DFT results

At the PBE level, an O₂Sn(0001) slab in P3₂21, trigonal (10.4 Å thick) (remark: doubtful: it includes the strain energy of another functional's geometry) shows a surface energy per unit area of 0.7 J/m².